Y diffusion via vacancies in Rh in Fm-3m, #225 (substituting for Rh, as a complex with a vacant Rh site) was studied in r²SCAN, where its Bader charge of Y (in the lowest state) equals 1.62 e, its magnetic moment of Y (in the lowest state) equals 0 μB, its relaxation volume (in the lowest state) equals 4.6 Å³ and its shortest Y-Rh distance (in the lowest state) equals 2.67 Å.

Y interstitial in a-Ru37Ta37N26 (seeded in the largest open-volume sites and relaxed, site-averaged) was studied in r²SCAN (remark: a learned potential made the glass), where its Bader charge of Y (at rest) equals 1.81 e, its Bader volume of Y (at rest) equals 12.9 Å³, its magnetic moment of Y (at rest) equals 0 μB and its distance from Y to its nearest atom (at rest) equals 2.26 Å.

An Y atom occupying a Hf lattice site adjacent to a N atom occupying an O lattice site in ordered Hf0.5Zr0.5O2 in Pc, #7 (polar orthorhombic phase, Hf and Zr in alternate (001) planes, charge 0, on the O site with 2 Zr at 2.04 to 2.16 Å and 1 Hf at 2.13 Å, atom: Y with 7 O at 2.17 to 3.02 Å and 1 N at 2.40 Å, part of the defect) was studied in r²SCAN, where its Bader charge of Y (ground state) equals 2.23 e.

Within r²SCAN, an extra Y atom in amorphous SiBCN with 8% H (charge +1, mean over cells) (remark: the glass is a bond-switching model) is found to have a Bader charge of Y (at the transition state of migration) of 2.13 e, a net spin moment (at the transition state of migration) of 0.0 μB, a distance from Y to its nearest atom (at the transition state of migration) of 2.15 Å and a strain energy of the glass (at the transition state of migration) of 4.61 eV.